Calculated properties

r2SCAN gives Gd2Ti2O7 (Fd-3m) a distance to the next valence band of its spin of 0.00 eV.
r²SCAN+U predicts that monoclinic UAgK$_{2}$Cl$_{8}$ (P2/m) has an electron mass (along [101]) of 3.3 m_e.
r²SCAN shifted to the HSE06 gap predicts that monoclinic Ag$_{5}$LaBa$_{2}$S$_{6}$ (C2/m) has a theoretical onset above band gap of 0.22 eV, an onset of direct absorption at 10 per μm of 3.20 eV, a direct absorption at 589 nm of 0.00 per μm and an efficiency of an ideal solar cell 0.5 μm thick by direct absorption of 10.9 %.
r²SCAN+U gives monoclinic VScLa$_{2}$O$_{6}$ (P2$_{1}$/c) a mean Bader basin volume (La) of 17.8 Å³, a mean Bader basin volume (Sc) of 8.0 Å³, a mean Bader basin volume (V) of 7.8 Å³ and a mean Bader basin volume (O) of 12.7 Å³.
r²SCAN + SOC predicts that C16H16N2O3S (P-1) has a valence spin splitting of 0.00 meV, a valence spin splitting coefficient α of 0.00 eV Å, a conduction spin splitting of 0.00 meV and a conduction spin splitting coefficient α of 0.00 eV Å.
r2SCAN predicts that rhombohedral Pu$_{3}$MnNa$_{4}$S$_{8}$ (R$\bar{3}$m) has a volume of 23 Å³/atom.
r2SCAN predicts that BaMgB2O5 (C2) has a distance to the next valence band of 0.42 eV.
r2SCAN predicts that tetragonal SnFeMn$_{6}$N$_{2}$ (P4/mmm) has a theoretical band gap of 0.0 eV.